DFT results

Within r²SCAN, the (101) surface plane of Tc3Co (space group Pmm2, no. 25) is found to have a surface energy of 2.72 J/m².

The (211) surface plane of Ag3PO4 (space group P-43n, no. 218) was studied in r²SCAN, where its surface energy equals 0.56 J/m².

Within r2SCAN+rVV10, the (11-1) surface plane of Ag2MgSnO4 (space group C2/c, no. 15) is found to have a surface energy of 1.12 J/m².

Within r2SCAN+rVV10, KTiTe2 (space group R-3m, no. 166) is found to have a mean surface energy of the equilibrium shape of 0.29 J/m², a share of the equilibrium shape on its main form of face of 100 %, a flatness of the equilibrium shape of 1, an elongation of the equilibrium shape of 1.2 and a formation energy of a 5 nm particle of -0.953 eV per atom.

Within the study of adsorption in BEEF-vdW (on RPBE's structures), the (001) surface plane of Cs3Ir6Ge5Si (space group Imm2, no. 44) (slab: large) is found to have a spread of the adsorption energy of H over BEEF-vdW's ensemble of 0.09 eV, a spread of the adsorption energy of CO over BEEF-vdW's ensemble of 0.25 eV and a spread of the adsorption energy of H less that of CO over BEEF-vdW's ensemble of 0.22 eV.

Within r²SCAN, Ca2Ta4C5 (space group P-3m1, no. 164) is found to have a net magnetic moment of 0.00 μB per atom.

TlVO3 (space group P21/m, no. 11) was studied in r2SCAN+U+rVV10, where its bulk modulus equals 35 GPa.

Sr2BiAlO6 (space group P21/c, no. 14) was studied in r²SCAN, where its shear modulus equals 76 GPa and its Young's modulus equals 197 GPa.

Zr3Ir3SiB2 (space group P-62m) was studied in r²SCAN, where its net magnetic moment equals 0.00 μB per atom.

CuCdZnTe3 (space group C2/m) was studied in r2SCAN+rVV10, where its density equals 5.88 g/cm³, its energy above competing phases equals 115 meV/atom and its cohesive energy equals 2.70 eV/atom.

Within LDA against the same mixture relaxed again, Ba2As (space group P-3m1, no. 164) (compare: mixture) is found to have an energy in LDA above the mixture of its competing phases of 81 meV per atom.

Within r2SCAN+rVV10, Mg3HgBe4Te8 (space group P-4, no. 81) is found to have a static permittivity that screens a point charge of 9.5.